Computed values

[r2SCAN] Zr2Cd3In3 intermetallic [Pmmm, #47]: net magnetic moment = 0.00 μB per atom
[r2SCAN] BaGd2MgO5 [Immm]: net magnetic moment = 0.00 μB per atom
[r2SCAN] Hf2CdBi2 intermetallic [I4/mmm, #139] (remark: the magnetic order is undecided): net magnetic moment = 0.13 μB per atom
[r2SCAN] Cu4FeSe4 (copper iron selenide) [I-42m, #121]: net magnetic moment = 0.44 μB per atom
[r2SCAN+U] Ca3Fe12Ti16VO48 [R3, #146] (remark: the magnetic order is undecided): net magnetic moment = 0.34 μB per atom
[r2SCAN] Sm3AgN (samarium silver nitride) [Pm-3m, #221] (remark: 4f moments left out): net magnetic moment = 0.00 μB per atom
[r2SCAN] Zr2CTe [R3m, #160]: net magnetic moment = 0.00 μB per atom
[r2SCAN] Ca3Pd7B2 (calcium palladium boride) [R-3m, #166]: net magnetic moment = 0.00 μB per atom
[r2SCAN] PtGaO4 (platinum gallium oxide) [Cmmm, #65] (remark: the magnetic order is undecided): net magnetic moment = 0.00 μB per atom
[r2SCAN+rVV10] Sr3In7Sn4 intermetallic [Immm, #71]: net magnetic moment = 0.00 μB per atom
[r2SCANh] Au8Sc7NbS16 (gold scandium niobium sulfide) [C2/m, #12]: net magnetic moment = 0.00 μB per atom
[r2SCAN+U] barium cobalt orthosilicate [P6_3, #173] (remark: the magnetic order is undecided): net magnetic moment = 0.00 μB per atom
[r2SCAN] Mo2Cr3C2 (molybdenum chromium carbide) [C2/m, #12] (remark: the magnetic order is undecided): net magnetic moment = 0.11 μB per atom
[r2SCAN] Hf3Ga2Sb [Pbcm]: net magnetic moment = 0.00 μB per atom
[r2SCAN] In8Tc(PF6)7F6 [P1] (remark: the magnetic order is undecided): net magnetic moment = 0.03 μB per atom
[r2SCAN+rVV10] RbSn3 intermetallic [P6_3/mmc, #194]: net magnetic moment = 0.00 μB per atom
[r2SCAN+rVV10] RbLiZn2O3 [P42/mnm]: net magnetic moment = 0.00 μB per atom
[r2SCAN+U] lithium manganese borate [P-6, #174]: net magnetic moment = 0.00 μB per atom
[HSE06] BiCu3Se4 (bismuth copper selenide) [I-42m, #121]: net magnetic moment = 0.00 μB per atom
[r2SCAN+rVV10] Y5Bi3 intermetallic [P6_3/mcm, #193] (remark: the magnetic order is undecided): net magnetic moment = 0.16 μB per atom
[r2SCAN+rVV10] C5N4 [R3c, #161]: net magnetic moment = 0.00 μB per atom
[r2SCAN] Mo16Ni31Os intermetallic [Fmm2, #42]: net magnetic moment = 0.00 μB per atom
[r2SCAN] Sc4Fe4Ge7 (scandium iron germanide) [I4/mmm, #139]: net magnetic moment = 0.00 μB per atom
[HSE06] Li23AgNb8O32 (lithium silver niobium oxide) [Cm, #8]: net magnetic moment = 0.00 μB per atom